Relaxed structures from a DFT study of interstitial O near the interface of Al2SiO5 on GaN(0001)

They can include metastable forms and reference structures, such as a clean host or a free molecule. Learned potentials proposed many of the starting structures, and made any amorphous part.

A periodic cell (Al60Ga150H8N150O153Si30, charge -2), relaxed in HSE06:
551
Lattice="11.037 11.47 0 -11.92 11.47 0 0.5053 -0.5656 23.5528" pbc="T T T"
N -0.302 4.784 0.031
N -6.535 6.302 0.018
N -8.342 12.404 0.041
N 3.144 12.403 0.043
N 0.455 1.69 0.07
N -3.425 5.556 0.102
N -1.206 7.825 0.101
N -4.278 8.628 0.11
N 7.22 8.577 0.06
N -10.504 10.153 0.061
N 1.003 10.162 0.091
N -2.099 10.866 0.1
N 9.368 10.866 0.098
N 0.022 13.14 0.092
N 2.248 15.438 0.116
N -3.839 17.009 0.091
N -1.644 19.317 0.086
N 2.683 3.953 0.156
Ga 0.626 8.293 0.528
Ga -3.448 12.176 0.48
Ga 8.003 12.188 0.509
Ga -6.543 12.983 0.494
Ga 4.939 12.962 0.468
Ga -4.348 15.19 0.543
Ga 7.121 15.211 0.546
Ga -1.631 6.056 0.636
Ga -4.795 6.839 0.641
O 1.993 6.935 0.645
Ga -5.65 9.847 0.591
Ga 5.852 9.846 0.563
Ga -8.681 10.57 0.614
Ga 2.771 10.576 0.618
Ga -7.429 15.994 0.605
Ga 4.055 15.997 0.6
Ga 0.975 16.77 0.65
Ga -2.045 17.471 0.627
Ga -5.217 18.269 0.642
Ga 3.175 19.02 0.56
Ga -0.815 3.027 0.66
Ga 3.748 7.549 0.696
Ga -2.522 9.057 0.707
Ga -11.832 11.403 0.719
Ga -0.322 11.36 0.718
Ga -9.687 13.655 0.706
Ga 1.793 13.657 0.702
Ga -1.233 14.464 0.652
Ga 0.134 19.813 0.674
Ga -3.001 20.548 0.728
Ga 1.396 5.192 0.807
N -3.887 3.742 2.527
N 5.86 9.889 2.535
N -3.456 12.16 2.48
N 8.023 12.157 2.493
N -6.53 12.923 2.482
N 4.955 12.916 2.473
N -4.324 15.207 2.519
N -0.803 2.974 2.612
N -1.666 6.034 2.612
N -4.769 6.812 2.605
N -7.874 7.57 2.558
N 0.557 8.338 2.603
N -5.65 9.891 2.557
N -8.732 10.62 2.574
N 2.767 10.623 2.59
N -11.834 11.384 2.642
N -9.63 13.647 2.637
N 1.85 13.668 2.632
N -1.235 14.454 2.606
N -7.411 15.971 2.583
N 4.062 15.975 2.574
N 0.982 16.771 2.603
N -2.091 17.51 2.585
N -5.183 18.269 2.602
N 0.113 19.81 2.607
N -2.978 20.569 2.647
N 1.406 5.222 2.735
N 3.702 7.586 2.664
N -2.542 9.1 2.652
N -0.349 11.386 2.656
Ga -3.442 5.53 3.191
Ga -6.54 6.294 3.18
Ga 4.975 6.276 3.232
Ga 1.887 7.066 3.172
Ga -1.19 7.827 3.218
Ga -4.321 8.6 3.2
Ga 7.152 8.591 3.209
Ga -7.407 9.345 3.192
Ga 4.097 9.372 3.223
Ga -10.486 10.124 3.244
Ga 0.995 10.098 3.222
Ga -2.128 10.892 3.212
Ga 9.342 10.899 3.227
Ga -5.205 11.664 3.17
Ga 6.269 11.664 3.172
Ga -8.276 12.392 3.207
Ga 3.202 12.399 3.199
Ga 0.083 13.165 3.249
Ga -3.011 13.93 3.17
Ga 8.456 13.939 3.176
Ga -6.086 14.699 3.17
Ga 5.387 14.698 3.157
Ga 2.305 15.468 3.202
Ga -0.777 16.234 3.221
Ga -3.866 16.986 3.189
Ga 1.436 18.537 3.245
Ga -1.652 19.288 3.238
Ga 0.519 1.705 3.26
Ga 2.76 3.969 3.251
Ga -0.372 4.757 3.268
N -2.561 2.462 5.14
N -6.54 6.294 5.144
N -5.201 11.656 5.138
N 6.277 11.655 5.139
N -2.996 13.933 5.134
N -6.08 14.696 5.133
N 5.388 14.701 5.126
N 0.535 1.694 5.209
N 2.758 3.972 5.201
N -0.354 4.751 5.208
N -3.444 5.524 5.156
N 4.964 6.277 5.18
N 1.877 7.06 5.172
N -1.216 7.829 5.188
N -4.329 8.597 5.165
N 7.157 8.594 5.167
N -7.413 9.353 5.158
N 4.081 9.367 5.181
N -10.494 10.125 5.194
N 0.991 10.127 5.192
N -2.118 10.894 5.172
N 9.361 10.891 5.177
N -8.286 12.398 5.169
N 3.191 12.41 5.165
N 0.096 13.171 5.203
N 2.299 15.464 5.165
N -0.776 16.231 5.17
N -3.867 16.992 5.151
N 1.423 18.537 5.193
N -1.654 19.301 5.187
Ga 0.089 -0.089 5.833
Ga 2.309 2.199 5.824
Ga -0.801 2.971 5.8
Ga -3.887 3.738 5.765
Ga 4.52 4.5 5.795
Ga 1.432 5.276 5.776
Ga -1.673 6.045 5.778
Ga -4.776 6.805 5.765
Ga 6.72 6.801 5.782
Ga -7.838 7.571 5.802
Ga 3.64 7.568 5.782
Ga 0.561 8.338 5.799
Ga -2.555 9.101 5.782
Ga 8.922 9.101 5.796
Ga -5.65 9.869 5.788
Ga 5.835 9.872 5.801
Ga -8.726 10.619 5.825
Ga 2.75 10.627 5.818
Ga -0.348 11.379 5.815
Ga -3.435 12.159 5.79
Ga 8.036 12.162 5.794
Ga -6.525 12.923 5.782
Ga 4.949 12.928 5.778
Ga 1.868 13.682 5.807
Ga -1.233 14.447 5.784
Ga -4.318 15.203 5.767
Ga 4.068 15.982 5.769
Ga 0.99 16.744 5.796
Ga -2.1 17.507 5.779
Ga 0.111 19.816 5.83
N -0.788 2.969 7.75
N -3.883 3.732 7.724
N 4.508 4.506 7.744
N 1.433 5.271 7.735
N -1.659 6.038 7.724
N -4.782 6.801 7.722
N 6.714 6.802 7.732
N 3.649 7.565 7.735
N -2.556 9.1 7.744
N -5.659 9.873 7.748
N -3.425 12.161 7.746
N 8.05 12.158 7.746
N -6.536 12.932 7.732
N 4.94 12.935 7.729
N -1.226 14.451 7.739
N -4.317 15.204 7.723
N 4.06 15.985 7.726
N 0.993 16.751 7.746
N -2.088 17.512 7.723
N 0.084 -0.096 7.8
N 2.302 2.197 7.792
N -7.838 7.569 7.752
N 0.565 8.36 7.767
N 8.929 9.097 7.752
N 5.833 9.873 7.754
N -8.734 10.618 7.792
N 2.749 10.621 7.787
N -0.358 11.38 7.788
N 1.862 13.68 7.782
N 0.124 19.833 7.784
Ga -0.331 4.76 8.338
Ga -3.436 5.535 8.302
Ga -1.209 7.827 8.338
Ga -5.201 11.666 8.345
Ga 6.271 11.67 8.349
Ga -3.865 17.002 8.307
Ga 0.521 1.695 8.395
Ga -2.55 2.473 8.373
Ga 2.747 4.004 8.38
Ga -6.538 6.284 8.399
Ga 4.946 6.285 8.389
Ga 1.889 7.058 8.357
Ga -4.327 8.582 8.353
Ga 7.156 8.585 8.369
Ga -7.412 9.333 8.431
Ga 4.071 9.328 8.412
Ga 0.987 10.14 8.446
Ga -2.13 10.869 8.415
Ga 9.343 10.871 8.422
Ga -8.276 12.395 8.41
Ga 3.197 12.397 8.402
Ga 0.08 13.168 8.383
Ga -2.983 13.944 8.373
Ga -6.091 14.715 8.364
Ga 5.376 14.72 8.358
Ga 2.31 15.479 8.386
Ga -0.767 16.232 8.352
Ga 1.444 18.533 8.389
Ga -1.648 19.298 8.36
Ga -10.491 10.141 8.472
N -3.415 5.546 10.229
N -3.842 17.014 10.232
N -2.533 2.489 10.334
N 2.736 4.002 10.35
N -0.319 4.75 10.291
N 4.944 6.259 10.347
N 1.895 7.051 10.288
N -1.18 7.809 10.274
N -4.341 8.568 10.295
N 7.143 8.573 10.31
N -5.201 11.695 10.272
N 6.263 11.7 10.273
N 0.061 13.167 10.35
N -2.969 13.962 10.336
N -6.095 14.732 10.31
N 5.367 14.738 10.306
N -0.75 16.23 10.303
N 1.448 18.533 10.322
N -1.614 19.286 10.296
N 0.507 1.691 10.36
N -6.546 6.264 10.361
N -7.416 9.309 10.39
N 4.074 9.297 10.365
N -2.167 10.858 10.4
N 9.302 10.862 10.399
N -8.271 12.395 10.377
N 3.195 12.392 10.371
N 2.298 15.483 10.355
N -10.5 10.178 10.486
N 0.976 10.177 10.461
Ga -3.886 3.791 10.845
Ga -1.653 6.038 10.828
Ga -2.087 17.513 10.843
Ga 2.291 2.206 10.881
Ga 1.425 5.303 10.924
Ga -4.764 6.779 10.885
Ga 6.721 6.777 10.876
Ga 0.575 8.323 10.888
Ga -5.633 9.883 10.892
Ga 5.838 9.887 10.906
Ga -6.504 12.936 10.937
Ga 4.956 12.941 10.936
Ga 1.845 13.681 10.871
Ga -4.317 15.265 10.859
Ga 0.134 19.801 10.944
Ga -0.78 3.004 10.963
Ga 4.499 4.506 11.01
Ga -2.568 9.015 10.985
Ga 8.911 9.023 11.002
Ga -0.431 11.41 11.035
Ga 11.037 11.406 11.038
Ga -3.472 12.185 10.962
Ga 7.99 12.187 10.964
Ga -1.217 14.482 10.968
Ga 4.055 15.98 11.04
Ga 0.991 16.777 10.953
Ga -7.847 7.528 11.107
Ga 3.63 7.52 11.081
Ga -8.666 10.611 11.113
Ga 2.811 10.591 11.08
H -2.459 8.635 12.464
H -2.861 20.143 12.486
O -5.486 10.319 12.61
O 6.028 10.357 12.615
O 2.254 2.058 12.747
O -3.917 3.826 12.69
O -1.699 5.649 12.671
O -4.641 6.406 12.674
O 0.932 8.176 12.681
O 1.786 13.594 12.73
O -4.335 15.301 12.709
O -2.118 17.152 12.686
O -5.049 17.883 12.659
O 1.166 5.441 12.818
O 3.33 10.45 12.834
O -3.56 12.554 12.834
O 7.895 12.563 12.83
O -6.436 13.276 12.802
O 5.005 13.303 12.793
O 0.491 19.687 12.755
O -0.407 0.368 12.883
O -0.365 3.142 12.869
O 4.183 4.139 12.87
O 3.553 7.059 12.852
O -8.183 10.593 12.89
O -0.828 11.863 12.892
O -0.813 14.646 12.87
O 3.716 15.647 12.917
O 0.746 16.945 12.852
O 3.105 18.582 12.888
Al -4.784 13.733 13.426
Al 6.661 13.739 13.42
Al 0.617 1.754 13.497
Al -0.349 4.821 13.455
Al -3.293 5.427 13.483
Al 0.177 13.268 13.499
Al -0.775 16.318 13.479
Al -3.708 16.908 13.502
Al -8.029 13.706 13.575
Al 3.414 13.723 13.595
Al 2.158 6.607 13.752
Al 1.715 18.13 13.799
Al -2.4 11.652 13.887
Al 9.056 11.663 13.881
O -3.326 10.089 13.973
O 8.154 10.09 13.999
Si 0.554 8.802 14.113
Si -5.008 10.063 14.085
Si 6.47 10.079 14.1
Si 0.119 20.313 14.194
Al -5.105 7.039 14.286
Al 6.377 7.051 14.256
Si 2.879 10.795 14.323
Si 4.309 4.756 14.393
O -0.977 8.904 14.424
O -10.119 10.218 14.448
O 1.358 10.172 14.361
Si -8.602 10.848 14.405
Si 3.837 16.236 14.451
O -1.41 20.373 14.526
O -3.331 7.049 14.594
O -5.519 8.641 14.625
O 5.948 8.647 14.6
O 2.988 12.361 14.592
O -3.776 18.515 14.597
O -8.426 12.424 14.732
O 5.575 5.607 14.791
Al -2.623 8.644 14.834
O 5.117 17.076 14.838
O -2.786 4.489 14.872
Al 8.843 8.641 14.859
O -3.122 15.972 14.873
O 2.94 5.434 15.002
O 1.147 7.511 14.988
O -4.741 13.864 15.1
O 6.63 13.873 15.09
O -7.743 14.716 15.09
O 3.633 14.725 15.133
O 2.515 16.994 15.101
O 0.733 19.031 15.077
O 0.791 1.615 15.152
O -0.345 5.24 15.217
O -5.408 11.162 15.162
O 6.074 11.173 15.187
O 0.336 13.225 15.172
O -0.693 16.748 15.243
O -2.174 12.189 15.48
O 9.237 12.24 15.453
O -7.905 10.287 15.832
O 3.575 10.297 15.776
Si -1.76 4.739 16.014
Si -2.107 16.247 16.023
Al 0.096 6.719 16.354
O 8.538 9.218 16.418
O -2.862 9.287 16.383
Al -0.333 18.257 16.435
Al 0.619 12.306 16.542
Al 1.096 0.872 16.614
Al 5.175 11.135 16.65
Al -8.169 13.72 16.608
Si -5.187 13.876 16.593
Si 6.223 13.914 16.596
Al -6.254 11.038 16.656
O -1.424 3.333 16.795
O 0.794 10.584 16.761
O -6.529 12.915 16.817
O 4.846 13.003 16.839
Al 3.165 13.909 16.767
O 1.632 3.488 16.874
Al 2.731 4.907 16.871
O -10.685 10.609 16.891
O -1.766 14.886 16.856
O -2.179 17.616 16.935
O -1.798 6.072 16.965
Al 9.026 12.831 17.01
O 1.356 14.988 16.969
Al 2.348 16.541 16.975
Al -2.398 12.713 17.061
O 1.516 6.173 17.22
O 6.152 15.367 17.232
O -0.32 8.15 17.252
Al 2.651 10.649 17.3
O -9.186 12.443 17.311
O 2.245 12.46 17.266
O -5.377 15.303 17.256
O 3.99 6.439 17.424
Al -8.801 10.636 17.39
O 1.028 17.673 17.417
O -0.743 19.66 17.395
O 7.314 13.079 17.545
O -4.092 13.074 17.563
Al 0.152 3.241 17.683
O 3.93 3.723 17.683
O 6.773 6.691 17.732
Al -0.189 14.703 17.696
O 3.451 18.101 17.691
O -4.762 6.772 17.755
Si 0.434 9.393 17.829
Si -3.304 9.675 17.83
O -4.913 10.129 17.787
O 6.525 10.134 17.84
O 3.572 15.387 17.753
O -0.185 1.389 17.873
Si 8.139 9.697 17.854
O -0.606 12.843 17.864
O 2.067 9.006 17.989
Si -0.034 20.928 17.98
Al 2.574 7.302 18.142
O -9.442 9.069 18.2
O -7.24 10.782 18.199
O 4.187 10.781 18.161
O 8.949 11.168 18.195
Al -3.443 18.194 18.23
Al -3.038 6.69 18.269
O -2.511 11.155 18.26
Si 5.321 6.751 18.388
Si -6.156 6.909 18.531
Al 1.977 18.809 18.459
Al -6.484 15.442 18.597
Al 5.122 15.576 18.616
O -2.989 8.414 18.782
O 8.463 8.429 18.819
O 4.831 8.158 19.028
O -0.194 4.106 19.11
Al 5.3 9.842 19.119
O -0.126 10.181 19.073
Al -6.024 10.064 19.236
O -0.553 15.544 19.169
O -0.66 21.698 19.214
O -2.691 5.282 19.311
O -6.501 8.318 19.265
Al -1.107 11.543 19.298
Al 10.291 11.636 19.257
O -3.009 16.784 19.257
O -2.286 2.56 19.427
Al -4.364 13.22 19.435
Al 7.131 13.274 19.435
O 5.275 5.513 19.496
O -2.737 14.025 19.466
O 4.912 17.08 19.562
Si -1.69 4.12 19.727
O 2.254 6.698 19.657
O -5.756 14.25 19.67
O 5.737 14.303 19.651
Si -2.107 15.551 19.662
O -4.841 11.579 20.001
O 6.938 11.648 20.09
O 1.62 18.427 20.052
O -0.777 0.902 20.913
O 5.471 9.949 20.925
O -1.216 12.366 20.898
O -0.213 5.907 21.117
O -6.179 10.055 21.088
Si 2.376 6.547 21.215
O 3 9.274 21.198
O 1.425 2.667 21.345
O -1.35 3.72 21.328
O 6.314 7.495 21.315
O -3.501 9.855 21.346
O -10.184 11.13 21.339
O -1.758 15.289 21.294
O 1.884 16.19 21.337
O -2.526 18.707 21.332
O -2.113 7.371 21.444
O -5.172 7.544 21.404
O -8.582 9.058 21.383
O 8.109 9.762 21.394
Si 6.847 10.742 21.429
O 1.298 11.024 21.373
O -4.245 13.527 21.351
O 7.237 13.622 21.383
O 0.983 14.016 21.354
O 4.165 14.097 21.438
O -7.345 14.442 21.413
Al -5.855 5.924 21.547
Al 5.6 5.9 21.512
O -0.219 9.041 21.465
Si -4.761 10.805 21.499
Al -2.457 13.614 21.533
Si -5.677 14.507 21.507
Si 5.784 14.453 21.541
O -5.186 16.038 21.475
O 6.181 16.003 21.527
O -0.102 17.512 21.517
Si 1.928 17.826 21.513
O 3.565 18.177 21.532
O -0.23 20.13 21.478
Al -2.047 2.111 21.561
Al 0.381 4.366 21.65
O 2.189 4.937 21.559
O 3.982 6.755 21.581
Al -6.898 8.461 21.575
Al 4.527 8.518 21.627
Al 0.043 15.682 21.611
Al 7.913 8.061 21.709
Al 0.853 1.066 21.755
Si -0.485 7.39 21.804
Al -3.558 8.15 21.763
Si 1.44 9.378 21.797
Si -9.983 9.617 21.839
Al 0.43 12.396 21.779
Al 2.606 14.666 21.824
Al 2.983 3.395 21.863
Si -1.043 18.783 21.886
N 1.392 7.538 22.106
H -2.924 5.042 22.636
H -1.475 10.147 22.643
H 9.864 10.221 22.633
H -7.911 11.82 22.577
H 3.541 11.792 22.581
H -3.382 16.467 22.625
N 6.74 11.103 23.219
N -4.763 11.146 23.264
N -2.455 13.4 23.433
N -5.623 14.186 23.407
N 5.857 14.176 23.446
N 1.858 18 23.401
N -2.023 1.917 23.462
N 5.479 5.717 23.547
N -6.876 8.76 23.529
N 4.61 8.752 23.543
N -0.229 15.643 23.542
